Calculated properties

rhombohedral Ir₂Si₃S₃ in R-3, temperature: 900, bands: hse06, carriers: holes, doping: 19 / phonons at Γ and the response to a field (r²SCAN+rVV10) / ε_static as supplied to AMSET: 14.6 / effective polar-mode energy E_po: 47 meV
cubic Bi₂Nb₃Te₅ in I-43m, temperature: 600, bands: hse06, carriers: holes, doping: 19 / phonons at Γ and the response to a field (r²SCAN) / ε_static as supplied to AMSET: 28.0 / effective polar-mode energy E_po: 19 meV
monoclinic BiO₂ in C2/c / phonons at Γ and the response to a field (r²SCAN) / ε_static as supplied to AMSET: 26.2 / effective polar-mode energy E_po: 48 meV
monoclinic CsRh₅S₈ in C2/m, temperature: 600, bands: hse06, carriers: holes, doping: 19 / phonons at Γ and the response to a field (r²SCAN) / ε_static as supplied to AMSET: 19.2 / effective polar-mode energy E_po: 15 meV